Computed values

Q: What does SevenNet-0 (machine-learned potential) give for Ti5RuFe4 in P4/mmm, #123 (+1.6% uniaxial strain along [110])?
A: The atomic volume is 13.3 Å3/atom.

Task: estimate the DFT-r2SCAN result for PdNi2Si4 in R-3m, #166.
Answer: cell length a 3.667 angstrom, cell parameter along the c axis 24.44 angstrom, density 5.884 g/cc and mean nearest-neighbour (NN) spacing 2.327 angstrom

Task: estimate the r²SCAN+rVV10 result for alpha-PbO2-type SnO2.
Answer: optical absorption threshold at 10 per micron 4.148 eV, reflectance (589 nm) 12.36 %, refractive index at a wavelength of 589 nm 2.084, k at 589 nm 0.008, refractive index at a wavelength of 193 nm 2.253 and k at 193 nm 0.528
Experiment gives SnO2 (cassiterite, P42/mnm) a refractive index of 1.9968 (at 589 nm, anisotropic crystal).

Task: estimate the rVV10 result for ZrPt2S3Se3 in P3m1, #156.
Answer: lowest Γ-point phonon frequency excluding acoustic modes (imaginary reported as negative) 27.24 1/cm

Q: What does SCAN give for BaLaTi2O6 in P4/mmm?
A: The DOS near E_F (about ±0.2 eV) is 0.273 states/eV per atom.

Q: What does GW (G0W0@r²SCAN) give for ordered GaTa0.25Nb0.75O4 in C2, #5 (-3.6% uniaxial strain along [001], other dimensions held)?
A: The theoretical smallest valence-to-conduction band gap at the same k-point is 5.061 eV.

Task: estimate the r²SCAN+D3(BJ) result for In2Se5 in Cc, #9.
Answer: theoretical smallest valence-to-conduction band gap at the same k-point 1.542 eV

Q: What does RPA@r²SCAN give for MoMnAs in P4/nmm, #129?
A: The energy relative to the F-43m ordering is 284.5 meV per atom.

Task: estimate the r²SCAN+rVV10 result for MoSnS2Te2 in P-3m1, #164 (remark: doubtful: the cell's symmetry or starting geometry may have kept it from a lower structure).
Answer: reflectance (589 nm) 57.04 %, refractive index at a wavelength of 589 nm 2.597, k at 589 nm 3.353, refractive index at a wavelength of 193 nm 1.233 and k at 193 nm 2.132

Q: What does DFT-PBEsol give for Mn3FePt4 in P2/m?
A: The atomic volume is 14.0 Å3/atom.

Task: estimate the GFN1-xTB (tight binding) result for Pt7Cu in Fm-3m, #225 (+2% uniaxial strain along [111], other dimensions held).
Answer: strain-induced change in total energy 4.642 meV per atom and uniaxial stress (tension positive) 3.426 GPa

Q: What does LC-ωPBE give for Bi2TaSbO8 in P2/c?
A: The theoretical smallest valence-to-conduction band gap at the same k-point is 9.116 eV.

Task: estimate the DFT-PBEsol result for ordered ZnS0.5Se0.25Te0.25 in P3m1, #156 (+2% uniaxial strain along [0001], other dimensions held) (remark: doubtful: the gap is so narrow that the bands may be crossed or inverted).
Answer: theoretical smallest valence-to-conduction band gap at the same k-point 0.125 eV

Q: What does PET-MAD-S 1.6 (machine-learned potential) give for B2AsBi in R3m, #160?
A: The elastic stiffness c44 is 74.97 GPa, the Poisson's ratio (Voigt–Reuss–Hill average) is 0.179, the longitudinal sound velocity v_l (polycrystalline) is 5.344 km s⁻¹, the v_t (polycrystal) is 3.342 km s⁻¹ and the Debye temperature Θ_D from the average sound velocity is 425.7 K.

Task: estimate the DFT-r2SCAN result for In2PbFeCl6 in R-3, #148.
Answer: atomic volume 28.2 Å3/atom

Task: estimate the DFT-PBEsol result for RhCo3Al4 in P4/mmm, #123 (+2.25% uniaxial strain along [001]).
Answer: atomic volume 11.8 Å3/atom